Calculated properties

- tetragonal Al1 Pd2 (110) surface (I4/mmm), 14.5 Å thick: r2SCAN surface energy per unit area 1.52 J/m^2
- Be2ZnSe3 (Cc), (010) surface, 11.3 Å film: PBEsol surface energy per unit area 0.52 J/m^2
- Ag2In (Pnma), (100) surface, 11.9 Å film: HSE06 (remark: doubtful: it includes the strain energy of another functional's geometry) surface energy per unit area 0.79 J/m^2
- V9W (P21/m), (100) surface, 14.0 Å film: PBEsol surface energy per unit area 3.20 J/m^2
- cubic K1 Na2 P1 (110) surface (Fm-3m), 5.1 Å thick: PET-OMat-S (machine-learned potential) surface energy per unit area 0.20 J/m^2
- orthorhombic Au1 Fr1 Se1 (100) surface (Cmcm), 3.6 Å thick: r2SCAN+D4 surface energy per unit area 0.24 J/m^2
- monoclinic Br1 H1 K2 O1 (010) surface (P21/m), 8.4 Å thick: MACE-MPA-0 (machine-learned potential) surface energy per unit area 0.25 J/m^2
- orthorhombic Ga2 S1 Te2 (100) surface (Imm2), 10.3 Å thick: PBEsol surface energy per unit area 0.39 J/m^2
- hexagonal Co3 Cu2 Ni1 (11-20) surface (P-6m2), 6.2 Å thick: PET-OMat-S (machine-learned potential) surface energy per unit area 2.22 J/m^2
- orthorhombic Pd2 Si1 Yb1 (010) surface (Pnma), 6.9 Å thick: PET-OMat-S (machine-learned potential) surface energy per unit area 1.63 J/m^2
- HfRuSi (Pnma), (100) surface, 9.5 Å film: BLYP (remark: doubtful: it includes the strain energy of another functional's geometry) surface energy per unit area 2.13 J/m^2
- Ca5Ag (P4/mmm), (110) surface, 10.6 Å film: HSE06 (remark: doubtful: it includes the strain energy of another functional's geometry) surface energy per unit area 0.50 J/m^2